DFT results

| crystal | symmetry | case | theory | energy of cleavage [J/m^2] |
|---|---|---|---|---|
| MoReS4 | No. 12 | two-dimensional structure, N = 2 layers | rev-vdW-DF2 | 0.37 |
| ZrSnS4 | C2/c | sheet, 2 layers | HSE06+D3 | 0.23 |
| Hf4SnS10 | No. 12 | two-dimensional structure, 1 layer thick | r²SCAN+D3(BJ) | 0.32 |
| 2H-cadmium iodide | - | two-dimensional structure, 1 layer thick | r²SCAN+rVV10 | 0.19 |